Crystal & Space group & Method & Result \\
\hline
Hf2IrAl3 & P6_3/mmc & r2SCAN & total DOS at the Fermi energy calculated with SOC 0.58 per eV per atom; E_coh with spin-orbit coupling 5.66 eV atom⁻¹ \\
Am2(CN2)3 & C2/m & r2SCAN & total DOS at the Fermi energy calculated with SOC 0.35 per eV per atom \\
Ta2WTe6 & C2/m & r²SCAN+rVV10 & total DOS at the Fermi energy calculated with SOC 0.28 per eV per atom \\
SrAg3Au2 & P6/mmm & r2SCAN & total DOS at the Fermi energy calculated with SOC 0.35 per eV per atom \\
MgNiPt2 & Cmmm & r2SCAN & total DOS at the Fermi energy calculated with SOC 0.57 per eV per atom; E_coh with spin-orbit coupling 4.62 eV atom⁻¹ \\
Ba7Bi2AsO2 & I4/mmm & r²SCAN+rVV10 & total DOS at the Fermi energy calculated with SOC 0.38 per eV per atom \\
Pd2Au & Immm & r2SCAN & total DOS at the Fermi energy calculated with SOC 1.27 per eV per atom \\
La3Sb2Se & P-3m1 & r²SCAN+rVV10 & total DOS at the Fermi energy calculated with SOC 0.34 per eV per atom \\
Y3IrIn & Fmmm & r2SCAN & total DOS at the Fermi energy calculated with SOC 0.71 per eV per atom \\
Ba3BiAs4 & Immm & r²SCAN+rVV10 & total DOS at the Fermi energy calculated with SOC 0.42 per eV per atom \\
MgIr & Cmmm & r2SCAN & total DOS at the Fermi energy calculated with SOC 0.30 per eV per atom; E_coh with spin-orbit coupling 4.34 eV atom⁻¹ \\
Cs2Zn3AcF12 & R-3m & r2SCAN & total DOS at the Fermi energy calculated with SOC 0.41 per eV per atom \\
AlCrSnO6 & P4_2nm & r²SCAN+U & total DOS at the Fermi energy calculated with SOC 0.06 per eV per atom \\
HfRh4Si2 & Pnma & r2SCAN & total DOS at the Fermi energy calculated with SOC 0.43 per eV per atom; E_coh with spin-orbit coupling 6.18 eV atom⁻¹ \\
Sn6SbTe3S2 & C2/m & r²SCAN+rVV10 & total DOS at the Fermi energy calculated with SOC 0.33 per eV per atom \\
TiVW2 & Immm & r2SCAN & total DOS at the Fermi energy calculated with SOC 0.97 per eV per atom; E_coh with spin-orbit coupling 6.14 eV atom⁻¹ \\